Calculations on a Ga atom (neighbours O at 1.79, 1.82, 1.94 and 2.06 Å; nearest metal Ga at 2.90 Å; 2.28 Å from the defect) at an O vacancy (charge +2; the missing O was bonded to 2 Ga and 1 Zn; nearest metals Zn at 1.6 Å, Ga at 2.3 Å, Ga at 2.3 Å, Ga at 2.6 Å and Ga at 3.2 Å) in a-InGaZnO4 with HSE06 on r2SCAN geometries (remark: such values missed their lab check; a learned potential made the glass) yield a ⁷¹Ga quadrupolar coupling constant C_Q of 58.4 MHz and an EFG asymmetry parameter η of 0.75.